Simulation summary

At the r2SCAN level, La4Al3O10 [I4/mmm] shows a smallest eigenvalue of the plasma frequency tensor of 0.38 eV, a second-highest principal plasma energy divided by the highest of 1, a fraction of incident solar radiation absorbed by a flat surface of 84 %, a visible light transmittance of a film 10 nm thick of 88 %, a −ε1/ε2 at 633 nm of 0.00 and an optical reflectivity at a wavelength of 633 nm of 11 %.